CsEuMgSe3 (space group Cmcm, No. 63) | r2SCAN+rVV10 | electrons per atom (filled shells, Cs 5p) 6.0 | band centre from the Fermi level (filled shells, Cs 5p) -7.87 eV | electrons per atom (filled shells, Eu 5d) 1.8 | electrons per atom (filled shells, Eu 4f) 6.5 | band centre from the Fermi level (filled shells, Eu 4f) -0.85 eV | electrons per atom (filled shells, Se 4p) 4.9
ordered Mg0.125Cd0.875Te (space group F-43m, No. 216) | r2SCAN+rVV10 | electrons per atom (filled shells, Cd 4d) 10 | band centre from the valence band top (filled shells, Cd 4d) -8.23 eV | electrons per atom (filled shells, Te 5s) 1.9 | band centre from the valence band top (filled shells, Te 5s) -10.69 eV | electrons per atom (filled shells, Te 5p) 5.1 | band centre from the valence band top (filled shells, Te 5p) -1.92 eV
AcCmN2 (space group R-3m, No. 166) | r²SCAN | electrons per atom (filled shells, Cm 5f) 7.1 | band centre from the Fermi level (filled shells, Cm 5f) -2.34 eV | electrons per atom (filled shells, N 2p) 4.0 | band centre from the Fermi level (filled shells, N 2p) -1.87 eV
Ba7Nb3O15 (space group P1, No. 1) | r²SCAN | electrons per atom (filled shells, Ba 5p) 5.9 | band centre from the valence band top (filled shells, Ba 5p) -10.73 eV | electrons per atom (filled shells, Nb 4d) 2.6 | band centre from the valence band top (filled shells, Nb 4d) -3.12 eV | electrons per atom (filled shells, O 2p) 5.1 | band centre from the valence band top (filled shells, O 2p) -1.75 eV
RbAcPtO3 (space group C2/m) | r²SCAN | electrons per atom (filled shells, Rb 4p) 5.9 | band centre from the valence band top (filled shells, Rb 4p) -11.21 eV | electrons per atom (filled shells, Pt 5d) 8.3 | band centre from the valence band top (filled shells, Pt 5d) -2.83 eV | electrons per atom (filled shells, Ac 6d) 1.2 | band centre from the valence band top (filled shells, Ac 6d) -3.79 eV
Ag2BiAsTe4 (space group P2/m, No. 10) | r2SCAN+rVV10 | electrons per atom (filled shells, As 4s) 2.0 | band centre from the Fermi level (filled shells, As 4s) -10.75 eV | electrons per atom (filled shells, As 4p) 3.0 | band centre from the Fermi level (filled shells, As 4p) -3.78 eV | electrons per atom (filled shells, Te 5s) 1.9 | band centre from the Fermi level (filled shells, Te 5s) -11.27 eV
Pt3Cu3Ga2 (space group Pmmm, No. 47) | r²SCAN | electrons per atom (filled shells, Ga 4p) 2.3 | band centre from the Fermi level (filled shells, Ga 4p) -4.96 eV
Sr2AuN (space group R3m, No. 160) | r²SCAN | electrons per atom (filled shells, Au 5d) 9.9 | band centre from the valence band top (filled shells, Au 5d) -3.38 eV | electrons per atom (filled shells, N 2p) 4.8 | band centre from the valence band top (filled shells, N 2p) -0.32 eV
ordered ZnSe0.8S0.2 (space group R3m, No. 160) | r²SCAN | electrons per atom (filled shells, Zn 3d) 10 | band centre from the valence band top (filled shells, Zn 3d) -6.44 eV | electrons per atom (filled shells, Se 4p) 5.2 | band centre from the valence band top (filled shells, Se 4p) -2.51 eV | electrons per atom (filled shells, S 3p) 5.2 | band centre from the valence band top (filled shells, S 3p) -2.95 eV
TlAgZn2Cl6 (space group C2/c, No. 15) | r2SCAN+rVV10 | electrons per atom (filled shells, Tl 6s) 2.0 | band centre from the valence band top (filled shells, Tl 6s) -3.09 eV | electrons per atom (filled shells, Tl 6p) 0.8 | electrons per atom (filled shells, Ag 4d) 9.9 | band centre from the valence band top (filled shells, Ag 4d) -1.70 eV | electrons per atom (filled shells, Zn 3d) 10
K2CaCuBr5 (space group Cmc21) | r2SCAN+rVV10 | electrons per atom (filled shells, K 3p) 6.0 | band centre from the valence band top (filled shells, K 3p) -13.65 eV | electrons per atom (filled shells, Cu 3d) 9.9 | band centre from the valence band top (filled shells, Cu 3d) -0.78 eV | electrons per atom (filled shells, Br 4p) 5.7 | band centre from the valence band top (filled shells, Br 4p) -3.30 eV
TiMnNiAl (space group F-43m, No. 216) | r²SCAN | electrons per atom (filled shells, Ti 3d) 2.9 | band centre from the Fermi level (filled shells, Ti 3d) -2.08 eV | electrons per atom (filled shells, Mn 3d) 6.2 | band centre from the Fermi level (filled shells, Mn 3d) -1.06 eV | electrons per atom (filled shells, Ni 3d) 8.8 | band centre from the Fermi level (filled shells, Ni 3d) -2.67 eV